DFT results

With transition-state theory on r2SCAN+rVV10, we obtain for bis(cyclopentadienyl)dimethylhafnium adsorbed on a full inhibitor layer of trimethoxy(propyl)silane (bound by Si(nPr)(OMe)3 + H* → SiC5H13O2* + CH4O; 2.8 per nm²), less one molecule per cell, on a-SiO2 with a surface OH coverage of 4.1 per nm² (supercell area of 1.45 nm²) (remark: not checked against measurements; one patch of a glass that a learned potential made; the slab has a lower form; with estimated vibrations) an Arrhenius activation energy of molecular desorption at 250 °C of 0.66 eV, a log10 of the pre-exponential for desorption of the adsorbed molecule without reaction, in s⁻¹, at 250 °C of 17.8, a log10 of the rate coefficient for molecular desorption in s⁻¹ at 150 °C of 9.9, a log10 of the rate coefficient for molecular desorption in s⁻¹ at 250 °C of 11.5 and a log10 of the rate coefficient for molecular desorption in s⁻¹ at 350 °C of 12.5.